Simulation summary

formula & symmetry & system & functional & density of states within about 0.4 eV of the Fermi level [states/eV per atom] \\
\hline
monoclinic TaMo$_3$S$_5$Te$_3$ & Pm & neutral V$_{S}$ (site 4 of 5), 24-atom cell & LDA & 0.282 \\